Computed values

- ordered Sc$_{0.375}$Ga$_{0.375}$Al$_{0.25}$N (space group P$\bar{4}$, no. 81), neutral Al vacancy (V$_{\mathrm{Al}}$) (site 1 of 2), relative to the pure elements, supercell of 32 atoms: SevenNet-0 (machine-learned potential) (remark: doubtful: the cell, or its vacuum, may be too small for this result) formation energy 8.5 eV
- intermetallic Y$_{8}$Ni (space group P$\bar{6}$2m, no. 189), neutral Y self-interstitial (Y$_{\mathrm{i}}$), Ni-rich environment, 27 atoms per supercell: PBEsol formation energy 2.0 eV
- Sr2Mg4InGa3 (space group P-4m2), neutral Mg-on-Ga antisite (5-fold site), 30-atom cell, from the pure elements: PET-OMAD-S (machine-learned potential) formation energy 1.1 eV
- ordered Rb$_{0.5}$K$_{0.5}$SnBi (space group P3m1, no. 156), neutral Bi vacancy (V$_{\mathrm{Bi}}$) (site 1 of 2), relative to the pure elements, supercell of 24 atoms: r2SCAN (remark: doubtful) formation energy 2.0 eV
- SrAu3Sn3 (space group Pmmn), neutral Au vacancy (7-fold site), 28-atom cell, from the pure elements: r2SCAN formation energy 0.8 eV
- vanadium tungsten silicide (V$_{6}$WSi) (space group Pm$\bar{3}$, no. 200), neutral vanadium vacancy (Vac$_{\mathrm{V}}$), relative to the pure elements, supercell of 32 atoms: MACE-MPA-0 (machine-learned potential) formation energy 2.8 eV
- platinum antimonide (Pt$_{8}$Sb) (space group I4/mmm, no. 139), neutral Sb antisite on the Pt site (Sb$_{\mathrm{Pt}}$) (next to 11 Pt and 1 Sb), Sb-rich environment, 27 atoms per supercell: MS1 (remark: doubtful: it includes the strain energy of another functional's geometry) formation energy -0.6 eV
- C1 N1 Ti6 (space group P$\bar{3}$1c, no. 163), neutral N antisite on the C site (N$_{\mathrm{C}}$), relative to the pure elements, supercell of 48 atoms: PBEsol formation energy -2.5 eV
- ordered Cd$_{0.75}$Zn$_{0.25}$Se$_{0.25}$Te$_{0.75}$ (space group Pm, no. 6), neutral Se antisite on the Te site (Se$_{\mathrm{Te}}$) (next to 3 Cd and 1 Zn), relative to the pure elements, supercell of 32 atoms: r2SCAN (remark: doubtful: it includes the strain energy of another functional's geometry) formation energy -0.4 eV
- intermetallic Rh$_{14}$CuAl (space group P4/mmm, no. 123), neutral Al antisite on the Rh site (Al$_{\mathrm{Rh}}$) (site 4 of 5), relative to the pure elements, supercell of 32 atoms: PBEsol formation energy -2.0 eV
- ordered PtNiGe$_{0.5}$Si$_{0.5}$ (space group P4mm, no. 99), neutral Ni antisite on the Si site (Ni$_{\mathrm{Si}}$), relative to the pure elements, supercell of 24 atoms: PBEsol formation energy 2.7 eV
- NiAgCu2 (space group P4/mmm), neutral Cu vacancy, 32-atom cell, from the pure elements: MACE-MPA-0 (machine-learned potential) (remark: doubtful: it relaxed to a cell whose proportions differ from the given one's by over 8%) formation energy 1.1 eV